Simulation summary

r²SCAN shifted to the HSE06 gap run on EuHfO3Cl [C2/m] finished: direct-transition absorption onset at α = 1 × 10⁴ cm⁻¹ = 3.14 eV, computed optical absorption onset relative to Eg = 0.00 eV, direct-transition absorption onset at α = 10 × 10⁴ cm⁻¹ = 3.31 eV, direct absorption coefficient at 589 nm = 0.00 per μm, ideal solar cell efficiency for a 0.5 μm thick absorber with direct absorption only = 3.1 %
r²SCAN+U shifted to the HSE06 gap run on Rb2CoF5 [Pmmm] finished: direct-transition absorption onset at α = 1 × 10⁴ cm⁻¹ = 4.79 eV, computed optical absorption onset relative to Eg = 0.69 eV, direct-transition absorption onset at α = 10 × 10⁴ cm⁻¹ = 4.83 eV, direct absorption coefficient at 589 nm = 0.00 per μm, ideal solar cell efficiency for a 0.5 μm thick absorber with direct absorption only = 0.0 %